Simulation summary

## a-InGaZnO$_{4}$ obtained at a quenching rate of 270 K ps⁻¹, O atom (neighbours In at 2.05 Å (which has 5 O), In at 2.08 Å (6 O), In at 2.12 Å (6 O); 3.73 Å from the defect) at an O vacancy (charge 0; the missing O was bonded to 2 In and 1 Ga; nearest metals Ga at 1.1 Å, In at 2.0 Å, In at 3.0 Å, Zn at 3.2 Å and In at 3.6 Å)
LAK with a full core hole on r2SCAN geometries results
remark: such values missed their lab check; a learned potential made the glass; includes a lasting rearrangement of the glass
shift of the onset of the O K-edge absorption (relative to the same atom without the defect): -0.96 eV
shift of the centroid of the O K-edge absorption (relative to the same atom without the defect): -0.02 eV